Relaxed structures from a DFT study of Ni at the coincidence interface of Ru(0001) with Ti(0001)

They can include metastable forms and reference structures, such as a clean host or a free molecule. Learned potentials proposed many of the starting structures, and made any amorphous part.

A periodic cell (NiRu95Ti52), relaxed in r2SCAN with the first 29 atoms held:
148
Lattice="10.8168 0 0 -5.4084 9.3676 0 -5.4084 3.1225 21.8611" pbc="T T T"
Ti -4.581 6.018 18.827
Ti 5.49 3.174 18.908
Ti -2.504 3.744 18.884
Ti 0.239 4.628 18.886
Ti 3.228 5.356 18.884
Ti -1.746 6.794 18.908
Ti 1.175 7.486 18.897
Ti -6.671 8.085 18.908
Ti -3.651 8.953 18.884
Ti -0.779 9.666 18.897
Ti -8.731 10.269 18.897
Ti -5.787 10.888 18.886
Ti -2.787 11.906 18.886
Ru 3.575 4.398 21.034
Ru -4.574 4.484 21.018
Ru -1.848 4.523 21.034
Ru -5.912 6.779 21.018
Ru -3.257 6.791 21.018
Ru -0.455 6.775 21.002
Ru 2.245 6.794 21.012
Ru -4.653 9.132 21.034
Ru -1.913 9.085 21.012
Ru 0.827 9.14 21.046
Ru -7.3 9.213 21.002
Ru -0.58 11.433 21.002
Ru -8.667 11.541 21.012
Ru 0.93 4.431 21.095
Ru -3.303 11.407 21.095
Ru -5.962 11.584 21.095
Ru -0.511 2.108 1.321
Ru 2.195 2.112 1.322
Ru 4.919 2.113 1.339
Ru 7.626 2.119 1.347
Ru 3.559 4.436 1.312
Ru -1.854 4.474 1.31
Ru 0.84 4.455 1.324
Ru 6.268 4.452 1.313
Ru -3.223 6.811 1.31
Ru -0.523 6.812 1.344
Ru 4.887 6.781 1.309
Ru -4.59 9.134 1.313
Ru 3.537 9.116 1.344
Ru 2.191 6.77 1.351
Ru 0.841 9.136 1.366
Ru -1.883 9.152 1.35
Ru 0.852 1.327 3.438
Ru 3.552 1.335 3.442
Ru 8.976 1.324 3.44
Ru -0.496 3.667 3.435
Ru 2.204 3.669 3.436
Ru 4.912 3.674 3.427
Ru 7.626 3.675 3.429
Ru -1.855 6.013 3.433
Ru 0.847 6.005 3.446
Ru 3.557 6.002 3.441
Ru 6.262 6.015 3.432
Ru -3.217 8.359 3.437
Ru 4.909 8.35 3.433
Ru 6.267 1.333 3.457
Ru 2.207 8.344 3.461
Ru -0.512 8.356 3.461
Ru -0.488 2.106 5.6
Ru 2.218 2.109 5.602
Ru 4.908 2.097 5.583
Ru 7.626 2.092 5.588
Ru -1.824 4.44 5.574
Ru 0.869 4.444 5.6
Ru 6.271 4.443 5.554
Ru 3.558 4.451 5.584
Ru -3.179 6.794 5.571
Ru -0.477 6.785 5.597
Ru 2.219 6.793 5.603
Ru 4.917 6.801 5.571
Ru -4.542 9.134 5.601
Ru -1.841 9.133 5.605
Ru 0.861 9.131 5.592
Ru 3.57 9.137 5.602
Ru -3.187 3.66 7.629
Ru 4.917 3.664 7.642
Ru -4.532 6.007 7.625
Ru -1.845 1.333 7.716
Ru 0.876 1.32 7.713
Ru 3.574 1.309 7.727
Ru 6.256 1.323 7.711
Ru -0.465 3.663 7.716
Ru 2.247 3.677 7.721
Ru -1.808 5.987 7.685
Ru 0.897 6.005 7.718
Ru 3.592 6.026 7.702
Ru -3.176 8.324 7.702
Ru -0.48 8.332 7.722
Ru -5.887 8.36 7.709
Ru 2.227 8.363 7.724
Ni 6.278 4.441 9.582
Ru -1.875 4.347 9.835
Ru -3.151 6.647 9.826
Ru 5.061 6.799 9.835
Ru 0.86 9.126 9.849
Ru -0.444 2.087 9.873
Ru 2.207 2.112 9.869
Ru 7.545 2.146 9.865
Ru 4.884 2.174 9.878
Ru 0.911 4.414 9.9
Ru 3.65 4.511 9.891
Ru -0.433 6.734 9.87
Ru 2.275 6.835 9.879
Ru -1.827 9.068 9.904
Ru -4.476 9.151 9.875
Ru 3.607 9.172 9.9
Ti -4.269 4.37 11.834
Ti -2.159 2.174 11.989
Ti 0.645 2.92 12.042
Ti 3.577 3.589 12.039
Ti -1.4 5.228 11.976
Ti 1.461 5.793 11.983
Ti 4.273 6.476 12.006
Ti -3.498 7.402 11.992
Ti -0.54 8.029 11.993
Ti 2.327 8.676 11.994
Ti -5.598 9.366 12.012
Ti -2.594 10.207 11.99
Ti 0.364 10.818 11.997
Ti 5.328 3.186 14.246
Ti -2.613 3.877 14.248
Ti -4.674 6.026 14.224
Ti 2.379 2.451 14.334
Ti 0.292 4.597 14.308
Ti 3.188 5.322 14.319
Ti -1.762 6.784 14.289
Ti 1.145 7.48 14.275
Ti -6.755 8.2 14.291
Ti -3.836 8.966 14.312
Ti -0.936 9.664 14.292
Ti 1.983 10.354 14.303
Ti -5.929 11.073 14.333
Ti -4.188 4.345 16.549
Ti 0.784 2.913 16.631
Ti 3.75 3.636 16.579
Ti -1.344 5.092 16.565
Ti 1.591 5.781 16.602
Ti -6.296 6.494 16.558
Ti -3.392 7.256 16.555
Ti -0.469 7.96 16.607
Ti 2.452 8.654 16.61
Ti -5.475 9.352 16.587
Ti -2.553 10.128 16.607
Ti 0.367 10.855 16.604
Ti -7.527 11.569 16.594

A periodic cell (NiRu95Ti52), relaxed in r2SCAN with the first 29 atoms held:
148
Lattice="10.8168 0 0 -5.4084 9.3676 0 -5.4084 3.1225 21.8611" pbc="T T T"
Ti -4.581 6.018 18.827
Ti 5.49 3.174 18.908
Ti -2.504 3.744 18.884
Ti 0.239 4.628 18.886
Ti 3.228 5.356 18.884
Ti -1.746 6.794 18.908
Ti 1.175 7.486 18.897
Ti -6.671 8.085 18.908
Ti -3.651 8.953 18.884
Ti -0.779 9.666 18.897
Ti -8.731 10.269 18.897
Ti -5.787 10.888 18.886
Ti -2.787 11.906 18.886
Ru 3.575 4.398 21.034
Ru -4.574 4.484 21.018
Ru -1.848 4.523 21.034
Ru -5.912 6.779 21.018
Ru -3.257 6.791 21.018
Ru -0.455 6.775 21.002
Ru 2.245 6.794 21.012
Ru -4.653 9.132 21.034
Ru -1.913 9.085 21.012
Ru 0.827 9.14 21.046
Ru -7.3 9.213 21.002
Ru -0.58 11.433 21.002
Ru -8.667 11.541 21.012
Ru 0.93 4.431 21.095
Ru -3.303 11.407 21.095
Ru -5.962 11.584 21.095
Ru -0.523 2.106 1.328
Ru 2.184 2.11 1.322
Ru 4.907 2.111 1.343
Ru 7.615 2.118 1.348
Ru 3.547 4.433 1.313
Ru 6.256 4.449 1.309
Ru -1.866 4.472 1.311
Ru 0.828 4.454 1.321
Ru -3.235 6.809 1.312
Ru -0.535 6.811 1.343
Ru 4.876 6.778 1.311
Ru -4.602 9.131 1.312
Ru 3.525 9.115 1.341
Ru 2.179 6.768 1.35
Ru -1.894 9.149 1.351
Ru 0.828 9.136 1.364
Ru 0.832 1.323 3.436
Ru 3.532 1.332 3.439
Ru 8.952 1.322 3.439
Ru -0.52 3.666 3.435
Ru 2.183 3.665 3.441
Ru 4.891 3.67 3.433
Ru 7.601 3.674 3.44
Ru -1.877 6.008 3.431
Ru 0.826 6.001 3.442
Ru 3.537 5.997 3.439
Ru 6.241 6.008 3.44
Ru 4.889 8.345 3.436
Ru -3.236 8.352 3.436
Ru 6.246 1.332 3.456
Ru 2.186 8.34 3.456
Ru -0.531 8.351 3.46
Ru -0.518 2.099 5.59
Ru 2.185 2.098 5.592
Ru 4.879 2.09 5.592
Ru 7.592 2.097 5.593
Ru -1.863 4.435 5.59
Ru 0.832 4.441 5.593
Ru 3.526 4.442 5.586
Ru 6.24 4.433 5.57
Ru -3.207 6.781 5.578
Ru -0.507 6.779 5.599
Ru 2.183 6.791 5.6
Ru 4.89 6.794 5.573
Ru -4.567 9.131 5.586
Ru -1.869 9.124 5.602
Ru 0.834 9.129 5.594
Ru 3.537 9.136 5.59
Ru -1.874 1.342 7.706
Ru 0.827 1.317 7.704
Ru 3.528 1.294 7.714
Ru 6.224 1.324 7.712
Ru -0.511 3.638 7.701
Ru 4.866 3.648 7.67
Ru -3.238 3.651 7.694
Ru 2.184 3.662 7.711
Ru -4.566 5.994 7.662
Ru -1.842 5.98 7.686
Ru 0.864 6.003 7.714
Ru 3.55 6.022 7.681
Ru -3.209 8.317 7.69
Ru -0.51 8.326 7.721
Ru -5.919 8.366 7.683
Ru 2.198 8.362 7.713
Ni -0.48 2.084 9.829
Ru 6.139 4.447 9.781
Ru 3.504 4.506 9.844
Ru -3.172 6.644 9.824
Ru 4.986 6.839 9.789
Ru 0.832 9.13 9.839
Ru 2.146 2.104 9.869
Ru 4.808 2.104 9.87
Ru 7.55 2.106 9.901
Ru -1.856 4.328 9.871
Ru 0.809 4.392 9.898
Ru -0.473 6.73 9.876
Ru 2.257 6.848 9.886
Ru -1.853 9.047 9.888
Ru -4.498 9.126 9.853
Ru 3.595 9.2 9.877
Ti -2.037 2.211 11.967
Ti 0.803 2.957 12
Ti 3.808 3.603 12.005
Ti -4.021 4.382 12.008
Ti -1.285 5.241 11.992
Ti 1.563 5.794 11.964
Ti 4.414 6.453 12
Ti -3.4 7.452 11.995
Ti -0.443 8.061 11.987
Ti 2.424 8.693 11.973
Ti -5.512 9.434 11.976
Ti -2.497 10.238 11.974
Ti 0.47 10.856 11.989
Ti 2.474 2.476 14.313
Ti 5.402 3.188 14.281
Ti -2.477 3.869 14.305
Ti 0.374 4.624 14.32
Ti 3.267 5.329 14.299
Ti -4.588 6.063 14.261
Ti -1.698 6.793 14.281
Ti 1.229 7.497 14.272
Ti -6.666 8.221 14.273
Ti -3.756 8.989 14.306
Ti -0.853 9.682 14.276
Ti 2.077 10.386 14.285
Ti -5.836 11.09 14.287
Ti 0.817 2.914 16.619
Ti 3.778 3.652 16.577
Ti -4.145 4.348 16.561
Ti -1.297 5.117 16.578
Ti 1.641 5.788 16.598
Ti -6.268 6.503 16.555
Ti -3.346 7.27 16.561
Ti -0.436 7.965 16.604
Ti 2.49 8.665 16.603
Ti -5.435 9.361 16.576
Ti -2.508 10.143 16.602
Ti 0.415 10.852 16.605
Ti -7.476 11.558 16.599

A periodic cell (NiRu95Ti52), relaxed in r2SCAN with the first 29 atoms held:
148
Lattice="10.8168 0 0 -5.4084 9.3676 0 -5.4084 3.1225 21.8611" pbc="T T T"
Ti -4.581 6.018 18.827
Ti 5.49 3.174 18.908
Ti -2.504 3.744 18.884
Ti 0.239 4.628 18.886
Ti 3.228 5.356 18.884
Ti -1.746 6.794 18.908
Ti 1.175 7.486 18.897
Ti -6.671 8.085 18.908
Ti -3.651 8.953 18.884
Ti -0.779 9.666 18.897
Ti -8.731 10.269 18.897
Ti -5.787 10.888 18.886
Ti -2.787 11.906 18.886
Ru 3.575 4.398 21.034
Ru -4.574 4.484 21.018
Ru -1.848 4.523 21.034
Ru -5.912 6.779 21.018
Ru -3.257 6.791 21.018
Ru -0.455 6.775 21.002
Ru 2.245 6.794 21.012
Ru -4.653 9.132 21.034
Ru -1.913 9.085 21.012
Ru 0.827 9.14 21.046
Ru -7.3 9.213 21.002
Ru -0.58 11.433 21.002
Ru -8.667 11.541 21.012
Ru 0.93 4.431 21.095
Ru -3.303 11.407 21.095
Ru -5.962 11.584 21.095
Ru -0.526 2.109 1.32
Ru 2.182 2.112 1.322
Ru 4.904 2.114 1.344
Ru 3.545 4.436 1.313
Ru -1.869 4.475 1.312
Ru 0.825 4.456 1.322
Ru 6.253 4.453 1.31
Ru -3.238 6.812 1.309
Ru -0.537 6.813 1.342
Ru 4.873 6.78 1.308
Ru -4.604 9.135 1.319
Ru 3.523 9.119 1.343
Ru -1.896 9.153 1.349
Ru 7.611 2.121 1.35
Ru 2.176 6.771 1.35
Ru 0.827 9.139 1.365
Ru 0.825 1.33 3.433
Ru 3.527 1.338 3.446
Ru 8.947 1.33 3.444
Ru -0.525 3.672 3.436
Ru 2.178 3.671 3.437
Ru 4.885 3.676 3.434
Ru 7.597 3.679 3.436
Ru -1.882 6.013 3.43
Ru 0.821 6.006 3.442
Ru 3.532 6.001 3.438
Ru 6.235 6.013 3.442
Ru 4.883 8.349 3.429
Ru -3.24 8.358 3.435
Ru 6.24 1.337 3.46
Ru 2.181 8.346 3.457
Ru -0.535 8.357 3.457
Ru -0.523 2.109 5.592
Ru 2.174 2.108 5.596
Ru 4.87 2.098 5.597
Ru 7.585 2.103 5.597
Ru -1.873 4.442 5.591
Ru 0.828 4.448 5.598
Ru 6.229 4.443 5.572
Ru 3.519 4.45 5.59
Ru -3.219 6.789 5.57
Ru -0.515 6.789 5.597
Ru 2.178 6.798 5.602
Ru 4.881 6.799 5.569
Ru -4.574 9.14 5.582
Ru -1.874 9.132 5.597
Ru 0.826 9.134 5.592
Ru 3.529 9.145 5.589
Ru -1.892 1.343 7.723
Ru 0.83 1.309 7.703
Ru 3.514 1.304 7.726
Ru 6.216 1.328 7.719
Ru -3.252 3.667 7.684
Ru -0.526 3.67 7.707
Ru 2.178 3.666 7.713
Ru 4.859 3.659 7.679
Ru -4.578 6.006 7.668
Ru -1.859 5.996 7.682
Ru 0.851 6.014 7.717
Ru 3.54 6.03 7.687
Ru -3.223 8.336 7.683
Ru -0.521 8.338 7.723
Ru -5.922 8.382 7.658
Ru 2.187 8.369 7.715
Ru 6.134 4.464 9.799
Ru -3.196 6.692 9.805
Ru 4.977 6.897 9.783
Ni -4.503 9.135 9.773
Ru 0.821 9.136 9.846
Ru -0.496 2.114 9.86
Ru 2.134 2.111 9.893
Ru 4.812 2.108 9.876
Ru 7.51 2.135 9.893
Ru -1.903 4.379 9.853
Ru 0.818 4.426 9.878
Ru 3.485 4.511 9.853
Ru -0.488 6.732 9.881
Ru 2.243 6.849 9.89
Ru -1.878 9.055 9.884
Ru 3.614 9.181 9.883
Ti -5.473 9.378 11.931
Ti -1.985 2.139 11.971
Ti 3.859 3.582 12.002
Ti -3.978 4.314 12.006
Ti -1.243 5.192 12
Ti 1.586 5.771 11.979
Ti 4.463 6.43 11.98
Ti -3.348 7.408 11.996
Ti -0.418 8.031 11.987
Ti 2.447 8.654 11.977
Ti -2.476 10.218 11.964
Ti 0.492 10.823 11.997
Ti 0.848 2.931 12.069
Ti 2.527 2.46 14.325
Ti 5.426 3.166 14.288
Ti -2.446 3.837 14.303
Ti 0.396 4.612 14.33
Ti 3.289 5.308 14.296
Ti -4.568 6.03 14.26
Ti -1.672 6.767 14.283
Ti 1.252 7.478 14.28
Ti -6.63 8.201 14.255
Ti -3.743 8.972 14.257
Ti -0.836 9.648 14.274
Ti 2.098 10.364 14.281
Ti -5.802 11.043 14.31
Ti 0.829 2.907 16.626
Ti 3.794 3.645 16.58
Ti -4.129 4.337 16.559
Ti -1.287 5.105 16.581
Ti 1.656 5.776 16.602
Ti -6.26 6.491 16.552
Ti -3.336 7.265 16.552
Ti -0.422 7.952 16.606
Ti 2.509 8.658 16.601
Ti -5.415 9.34 16.583
Ti -2.505 10.123 16.595
Ti 0.422 10.836 16.604
Ti -7.469 11.546 16.601

A periodic cell (NiRu95Ti52), relaxed in r2SCAN with the first 29 atoms held:
148
Lattice="10.8168 0 0 -5.4084 9.3676 0 -5.4084 3.1225 21.8611" pbc="T T T"
Ti -4.581 6.018 18.827
Ti 5.49 3.174 18.908
Ti -2.504 3.744 18.884
Ti 0.239 4.628 18.886
Ti 3.228 5.356 18.884
Ti -1.746 6.794 18.908
Ti 1.175 7.486 18.897
Ti -6.671 8.085 18.908
Ti -3.651 8.953 18.884
Ti -0.779 9.666 18.897
Ti -8.731 10.269 18.897
Ti -5.787 10.888 18.886
Ti -2.787 11.906 18.886
Ru 3.575 4.398 21.034
Ru -4.574 4.484 21.018
Ru -1.848 4.523 21.034
Ru -5.912 6.779 21.018
Ru -3.257 6.791 21.018
Ru -0.455 6.775 21.002
Ru 2.245 6.794 21.012
Ru -4.653 9.132 21.034
Ru -1.913 9.085 21.012
Ru 0.827 9.14 21.046
Ru -7.3 9.213 21.002
Ru -0.58 11.433 21.002
Ru -8.667 11.541 21.012
Ru 0.93 4.431 21.095
Ru -3.303 11.407 21.095
Ru -5.962 11.584 21.095
Ru -0.525 2.112 1.322
Ru 2.183 2.115 1.322
Ru 4.906 2.117 1.341
Ru 7.612 2.124 1.348
Ru 3.546 4.439 1.312
Ru -1.868 4.478 1.312
Ru 0.826 4.459 1.323
Ru 6.254 4.456 1.31
Ru -3.237 6.815 1.31
Ru -0.536 6.816 1.341
Ru 2.177 6.774 1.348
Ru 4.875 6.784 1.31
Ru -4.603 9.137 1.313
Ru 3.524 9.121 1.342
Ru -1.895 9.156 1.348
Ru 0.828 9.141 1.369
Ru 0.828 1.334 3.437
Ru 3.529 1.343 3.445
Ru 8.951 1.334 3.446
Ru -0.523 3.676 3.437
Ru 2.181 3.675 3.437
Ru 4.888 3.681 3.432
Ru 7.599 3.683 3.435
Ru -1.881 6.018 3.431
Ru 0.823 6.011 3.446
Ru 3.534 6.006 3.435
Ru 6.237 6.018 3.439
Ru -3.239 8.364 3.435
Ru 4.887 8.355 3.432
Ru 6.243 1.343 3.456
Ru -0.534 8.361 3.455
Ru 2.184 8.351 3.455
Ru -0.523 2.115 5.595
Ru 2.183 2.114 5.595
Ru 4.879 2.109 5.592
Ru 7.585 2.11 5.597
Ru -1.872 4.448 5.588
Ru 6.232 4.449 5.574
Ru 0.831 4.458 5.594
Ru 3.525 4.459 5.588
Ru -3.215 6.798 5.575
Ru -0.513 6.796 5.592
Ru 2.182 6.807 5.597
Ru 4.883 6.809 5.575
Ru -4.571 9.147 5.588
Ru -1.867 9.138 5.597
Ru 0.83 9.141 5.584
Ru 3.533 9.15 5.593
Ru -1.89 1.349 7.72
Ru 0.833 1.332 7.703
Ru 3.531 1.312 7.72
Ru 6.217 1.315 7.712
Ru -3.248 3.672 7.684
Ru -0.524 3.677 7.703
Ru 2.184 3.68 7.703
Ru 4.862 3.671 7.679
Ru -4.577 6.018 7.664
Ru -1.856 6 7.679
Ru 0.853 6.025 7.719
Ru 3.542 6.04 7.683
Ru -3.21 8.343 7.684
Ru -5.923 8.385 7.679
Ru -0.493 8.351 7.711
Ru 2.177 8.389 7.713
Ru -1.908 4.381 9.85
Ru 3.489 4.526 9.849
Ru 6.136 4.485 9.797
Ru -3.195 6.696 9.797
Ru 4.966 6.875 9.797
Ni 0.831 9.142 9.843
Ru -0.489 2.123 9.869
Ru 2.161 2.14 9.868
Ru 4.828 2.116 9.877
Ru 7.513 2.122 9.884
Ru 0.823 4.425 9.87
Ru -0.489 6.748 9.876
Ru 2.231 6.865 9.886
Ru -4.494 9.148 9.851
Ru -1.84 9.069 9.886
Ru 3.566 9.193 9.879
Ti -2.005 2.122 11.965
Ti 3.854 3.552 11.994
Ti -3.991 4.279 12
Ti -1.251 5.189 11.991
Ti 1.572 5.741 11.962
Ti 4.431 6.384 11.996
Ti -3.37 7.401 11.998
Ti -0.434 8.021 11.962
Ti 2.427 8.613 11.961
Ti -5.525 9.322 11.994
Ti -2.492 10.199 11.965
Ti 0.486 10.793 11.963
Ti 0.83 2.898 12.07
Ti 2.514 2.439 14.326
Ti 5.419 3.138 14.281
Ti -2.458 3.825 14.299
Ti 0.382 4.589 14.327
Ti 3.275 5.279 14.297
Ti -4.583 6.019 14.255
Ti -1.68 6.753 14.279
Ti 1.235 7.455 14.266
Ti -6.668 8.165 14.279
Ti -3.742 8.955 14.299
Ti -0.838 9.632 14.268
Ti 2.086 10.34 14.267
Ti -5.822 11.034 14.327
Ti 0.828 2.897 16.627
Ti 3.789 3.633 16.581
Ti -4.136 4.331 16.557
Ti -1.291 5.093 16.58
Ti 1.65 5.772 16.597
Ti -6.263 6.476 16.557
Ti -3.341 7.247 16.557
Ti -0.43 7.943 16.602
Ti 2.492 8.651 16.601
Ti -5.424 9.33 16.58
Ti -2.501 10.118 16.598
Ti 0.42 10.828 16.602
Ti -7.481 11.537 16.598

A periodic cell (NiRu95Ti52), relaxed in r2SCAN with the first 29 atoms held:
148
Lattice="10.8168 0 0 -5.4084 9.3676 0 -5.4084 3.1225 21.8611" pbc="T T T"
Ti -4.581 6.018 18.827
Ti 5.49 3.174 18.908
Ti -2.504 3.744 18.884
Ti 0.239 4.628 18.886
Ti 3.228 5.356 18.884
Ti -1.746 6.794 18.908
Ti 1.175 7.486 18.897
Ti -6.671 8.085 18.908
Ti -3.651 8.953 18.884
Ti -0.779 9.666 18.897
Ti -8.731 10.269 18.897
Ti -5.787 10.888 18.886
Ti -2.787 11.906 18.886
Ru 3.575 4.398 21.034
Ru -4.574 4.484 21.018
Ru -1.848 4.523 21.034
Ru -5.912 6.779 21.018
Ru -3.257 6.791 21.018
Ru -0.455 6.775 21.002
Ru 2.245 6.794 21.012
Ru -4.653 9.132 21.034
Ru -1.913 9.085 21.012
Ru 0.827 9.14 21.046
Ru -7.3 9.213 21.002
Ru -0.58 11.433 21.002
Ru -8.667 11.541 21.012
Ru 0.93 4.431 21.095
Ru -3.303 11.407 21.095
Ru -5.962 11.584 21.095
Ru -0.526 2.114 1.32
Ru 2.18 2.116 1.323
Ru 4.904 2.119 1.343
Ru 7.61 2.126 1.349
Ru 3.544 4.441 1.313
Ru -1.87 4.48 1.312
Ru 0.824 4.46 1.322
Ru 6.252 4.457 1.311
Ru -3.238 6.817 1.31
Ru -0.538 6.818 1.342
Ru 2.176 6.775 1.349
Ru 4.873 6.785 1.309
Ru -4.605 9.139 1.312
Ru 3.522 9.124 1.347
Ru 0.827 9.143 1.364
Ru -1.897 9.157 1.35
Ru 0.825 1.338 3.442
Ru 3.526 1.345 3.442
Ru 8.946 1.337 3.439
Ru -0.526 3.679 3.435
Ru 2.177 3.679 3.438
Ru 4.885 3.683 3.433
Ru 7.594 3.688 3.436
Ru -1.885 6.021 3.432
Ru 0.819 6.013 3.441
Ru 3.532 6.008 3.439
Ru 6.234 6.021 3.439
Ru -3.242 8.367 3.436
Ru 4.884 8.357 3.43
Ru 6.239 1.345 3.461
Ru -0.537 8.364 3.457
Ru 2.18 8.352 3.454
Ru -0.53 2.12 5.593
Ru 2.176 2.119 5.595
Ru 4.874 2.111 5.594
Ru 7.583 2.117 5.597
Ru -1.876 4.452 5.593
Ru 0.825 4.461 5.594
Ru 3.521 4.464 5.591
Ru 6.227 4.456 5.577
Ru -3.224 6.801 5.575
Ru -0.515 6.799 5.598
Ru 2.177 6.806 5.596
Ru 4.879 6.812 5.57
Ru -1.873 9.143 5.599
Ru 0.826 9.146 5.59
Ru -4.577 9.15 5.589
Ru 3.528 9.158 5.586
Ru -1.891 1.347 7.711
Ru 0.825 1.34 7.709
Ru 3.522 1.317 7.715
Ru 6.219 1.342 7.724
Ru -3.257 3.68 7.688
Ru -0.532 3.677 7.706
Ru 2.176 3.685 7.707
Ru 4.857 3.675 7.681
Ru -4.59 6.027 7.675
Ru -1.861 6.007 7.68
Ru 0.848 6.026 7.715
Ru 3.538 6.049 7.693
Ru -3.216 8.347 7.685
Ru -0.518 8.348 7.715
Ru -5.939 8.403 7.669
Ru 2.198 8.387 7.699
Ru 6.121 4.496 9.804
Ru -3.196 6.7 9.796
Ru 4.933 6.924 9.812
Ru -4.514 9.15 9.846
Ru 0.845 9.142 9.835
Ni 3.577 9.223 9.806
Ru -0.512 2.114 9.881
Ru 2.157 2.141 9.873
Ru 4.813 2.129 9.874
Ru 7.515 2.149 9.899
Ru -1.91 4.393 9.853
Ru 0.811 4.429 9.867
Ru 3.48 4.518 9.861
Ru -0.499 6.747 9.878
Ru 2.245 6.888 9.897
Ru -1.86 9.068 9.889
Ti 2.47 8.601 11.916
Ti -1.986 2.141 11.977
Ti 3.862 3.544 12.009
Ti -3.968 4.275 12.003
Ti -1.234 5.169 12.005
Ti 1.599 5.744 11.964
Ti 4.487 6.339 12.002
Ti -3.354 7.394 12.006
Ti -0.398 8.007 11.989
Ti -5.49 9.335 11.971
Ti -2.485 10.188 11.981
Ti 0.5 10.786 11.979
Ti 0.857 2.91 12.051
Ti -6.653 8.159 14.248
Ti 2.111 10.311 14.249
Ti 2.522 2.428 14.327
Ti 5.437 3.136 14.284
Ti -2.449 3.816 14.304
Ti 0.395 4.585 14.323
Ti 3.286 5.266 14.306
Ti -4.561 6.004 14.263
Ti -1.665 6.74 14.284
Ti 1.27 7.458 14.262
Ti -3.736 8.94 14.301
Ti -0.833 9.628 14.278
Ti -5.799 11.03 14.312
Ti 0.832 2.893 16.623
Ti 3.798 3.624 16.581
Ti -4.131 4.325 16.562
Ti -1.283 5.088 16.583
Ti 1.653 5.766 16.599
Ti -6.259 6.48 16.552
Ti -3.331 7.244 16.561
Ti -0.422 7.938 16.604
Ti 2.507 8.646 16.602
Ti -5.422 9.325 16.575
Ti -2.499 10.115 16.602
Ti 0.433 10.822 16.6
Ti -7.473 11.527 16.596

A periodic cell (NiRu95Ti52), relaxed in r2SCAN with the first 29 atoms held:
148
Lattice="10.8168 0 0 -5.4084 9.3676 0 -5.4084 3.1225 21.8611" pbc="T T T"
Ti -4.581 6.018 18.827
Ti 5.49 3.174 18.908
Ti -2.504 3.744 18.884
Ti 0.239 4.628 18.886
Ti 3.228 5.356 18.884
Ti -1.746 6.794 18.908
Ti 1.175 7.486 18.897
Ti -6.671 8.085 18.908
Ti -3.651 8.953 18.884
Ti -0.779 9.666 18.897
Ti -8.731 10.269 18.897
Ti -5.787 10.888 18.886
Ti -2.787 11.906 18.886
Ru 3.575 4.398 21.034
Ru -4.574 4.484 21.018
Ru -1.848 4.523 21.034
Ru -5.912 6.779 21.018
Ru -3.257 6.791 21.018
Ru -0.455 6.775 21.002
Ru 2.245 6.794 21.012
Ru -4.653 9.132 21.034
Ru -1.913 9.085 21.012
Ru 0.827 9.14 21.046
Ru -7.3 9.213 21.002
Ru -0.58 11.433 21.002
Ru -8.667 11.541 21.012
Ru 0.93 4.431 21.095
Ru -3.303 11.407 21.095
Ru -5.962 11.584 21.095
Ru -0.525 2.114 1.321
Ru 2.183 2.116 1.322
Ru 4.906 2.119 1.341
Ru 3.547 4.44 1.313
Ru -1.868 4.479 1.311
Ru 0.826 4.459 1.322
Ru 6.254 4.457 1.309
Ru -3.237 6.817 1.31
Ru -0.536 6.817 1.342
Ru 4.875 6.785 1.311
Ru -4.603 9.139 1.313
Ru 3.524 9.122 1.342
Ru -1.896 9.156 1.35
Ru 7.612 2.125 1.354
Ru 2.178 6.775 1.35
Ru 0.827 9.142 1.363
Ru 0.829 1.337 3.436
Ru 3.529 1.344 3.44
Ru 8.952 1.335 3.44
Ru -0.522 3.678 3.44
Ru 2.181 3.677 3.437
Ru 4.888 3.682 3.435
Ru 7.6 3.686 3.434
Ru -1.88 6.021 3.43
Ru 0.823 6.014 3.442
Ru 3.536 6.009 3.438
Ru 6.238 6.021 3.439
Ru -3.238 8.365 3.437
Ru 4.887 8.357 3.432
Ru 6.243 1.343 3.455
Ru -0.534 8.363 3.457
Ru 2.185 8.352 3.459
Ru -0.52 2.117 5.594
Ru 2.182 2.117 5.594
Ru 4.879 2.111 5.593
Ru 7.587 2.113 5.589
Ru -1.872 4.453 5.588
Ru 0.83 4.46 5.593
Ru 3.528 4.46 5.59
Ru 6.234 4.454 5.569
Ru -3.216 6.799 5.578
Ru -0.511 6.798 5.595
Ru 2.182 6.81 5.6
Ru 4.885 6.813 5.576
Ru -1.867 9.143 5.604
Ru 0.831 9.143 5.589
Ru -4.572 9.151 5.593
Ru 3.534 9.154 5.594
Ru 0.836 1.335 7.708
Ru 3.529 1.319 7.713
Ru 6.23 1.349 7.708
Ru -1.895 1.366 7.705
Ru -3.249 3.666 7.672
Ru -0.524 3.68 7.709
Ru 2.184 3.683 7.703
Ru 4.867 3.671 7.685
Ru -4.576 6.021 7.668
Ru -1.852 6.007 7.679
Ru 0.855 6.027 7.714
Ru 3.544 6.043 7.686
Ru -3.212 8.345 7.691
Ru -5.925 8.389 7.684
Ru -0.507 8.35 7.721
Ru 2.193 8.386 7.724
Ni 7.513 2.156 9.813
Ru 6.161 4.482 9.796
Ru -3.193 6.698 9.802
Ru 4.967 6.877 9.8
Ru -0.513 2.129 9.875
Ru 2.17 2.142 9.868
Ru 4.823 2.12 9.872
Ru -1.928 4.368 9.852
Ru 0.831 4.434 9.865
Ru 3.491 4.524 9.856
Ru -0.489 6.743 9.873
Ru 2.238 6.856 9.894
Ru -1.856 9.082 9.886
Ru -4.499 9.15 9.865
Ru 0.843 9.175 9.86
Ru 3.569 9.217 9.878
Ti -2.017 2.121 11.927
Ti 3.818 3.555 11.997
Ti -4.016 4.339 12.018
Ti -1.264 5.168 11.977
Ti 1.568 5.731 11.979
Ti 4.442 6.37 12.003
Ti -3.397 7.398 12.008
Ti -0.431 8.017 11.982
Ti 2.439 8.592 11.989
Ti -5.524 9.336 12.011
Ti -2.48 10.194 11.983
Ti 0.479 10.8 11.962
Ti 0.804 2.877 12.051
Ti 2.093 10.342 14.24
Ti 2.497 2.436 14.324
Ti 5.405 3.136 14.275
Ti -2.465 3.803 14.279
Ti 0.378 4.575 14.319
Ti 3.277 5.28 14.303
Ti -4.584 6.023 14.262
Ti -1.69 6.739 14.274
Ti 1.23 7.444 14.284
Ti -6.659 8.15 14.286
Ti -3.738 8.953 14.306
Ti -0.83 9.632 14.273
Ti -5.842 11.035 14.316
Ti 0.825 2.893 16.626
Ti 3.789 3.627 16.58
Ti -4.136 4.323 16.555
Ti -1.295 5.088 16.572
Ti 1.647 5.763 16.599
Ti -6.269 6.475 16.563
Ti -3.339 7.248 16.561
Ti -0.438 7.936 16.604
Ti 2.492 8.654 16.6
Ti -5.424 9.329 16.581
Ti -2.501 10.121 16.601
Ti 0.426 10.826 16.6
Ti -7.484 11.535 16.6
